When the 48 Ga atoms in a-InGaZnO (In:Ga:Zn = 1:4:1) (non-defective cell, melt-quench realization 8) is calculated with DFT (r2SCAN) (remark: such values missed their lab check; a learned potential made the glass), the mean size of the quadrupole coupling C_Q of ⁷¹Ga (over all) is 16.4 MHz, the mean size of the quadrupole coupling C_Q of ⁷¹Ga (over the 30 bonded to 4 O) is 15.8 MHz, the mean size of the quadrupole coupling C_Q of ⁷¹Ga (over the 14 bonded to 5 O) is 16.0 MHz and the mean size of the quadrupole coupling C_Q of ⁷¹Ga (over the 4 bonded to 6 O) is 23.1 MHz.